DFT results

trigonal Ba2CaTe3 [P-3m1, No. 164] by PBEsol → volume per atom 38.0 Å³ per atom
orthorhombic HfNbSn [Fmm2, No. 42] by r2SCAN → volume per atom 20.3 Å³ per atom
orthorhombic GePb5C2 [Pmm2, No. 25] by PBEsol → volume per atom 25.4 Å³ per atom
monoclinic ordered TaV2As0.5P2.5 [Cm, No. 8] by r2SCAN → volume per atom 14.4 Å³ per atom